Computed values

Compound & Case & Method & Remark & Result \\
\hline
amorphous InGaZnO$_{4}$ generated with a cooling rate of 3 K/ps & Zn atom (neighbours O at 1.93, 1.97, 2.09 and 2.19 Å; H at 1.82 Å; nearest metal In at 2.95 Å; 1.82 Å from the defect) at interstitial H (charge -1; as H on metal; nearest metals Zn at 1.8 Å, In at 2.0 Å, In at 2.4 Å, Ga at 2.7 Å and Ga at 2.7 Å) & HSE06 on r²SCAN geometries & such values missed their lab check; a learned potential made the glass; usually not the lowest form at this charge & quadrupole coupling C_Q of ⁶⁷Zn -15.5 MHz; field-gradient asymmetry η 0.76 \\
amorphous In-Ga-Zn oxide (In:Ga:Zn = 1:3:6) & Zn atom (bonded to 5 O; 3.66 Å from the defect) at interstitial H (charge -1; as H on metal; nearest metals Zn at 1.6 Å, Zn at 1.7 Å, Ga at 2.3 Å, Zn at 2.8 Å and In at 3.1 Å) & DFT-r2SCAN & such values missed their lab check; a learned potential made the glass; usually not the lowest form at this charge & quadrupole coupling C_Q of ⁶⁷Zn -7.4 MHz; field-gradient asymmetry η 0.36 \\
amorphous In-Zn oxide (In:Zn = 1:3) & Zn atom (bonded to 4 O; to 5 O without the defect; 2.94 Å from the defect) at interstitial H (charge -1; as a hydroxyl; nearest metals In at 2.4 Å, Zn at 2.5 Å, Zn at 2.6 Å, Zn at 2.8 Å and Zn at 2.9 Å) & LAK on r²SCAN geometries & such values missed their lab check; a learned potential made the glass; it may ionize in a larger cell; metals trap two of the electrons, and in HSE06 such forms are almost never as stable as charge +1; includes a lasting rearrangement of the glass & quadrupole coupling C_Q of ⁶⁷Zn -19.1 MHz \\
amorphous In-Ga-Zn oxide (In:Ga:Zn = 1:1:2) & Zn atom (bonded to 4 O; to 5 O without the defect; 2.04 Å from the defect) at an O vacancy (charge +2; the missing O was bonded to 1 In and 3 Zn; nearest metals Zn at 2.0 Å, Zn at 2.0 Å, Zn at 2.3 Å, In at 2.4 Å and In at 3.3 Å) & DFT-r2SCAN & such values missed their lab check; a learned potential made the glass; includes a lasting rearrangement of the glass & quadrupole coupling C_Q of ⁶⁷Zn 30.4 MHz; field-gradient asymmetry η 0.66 \\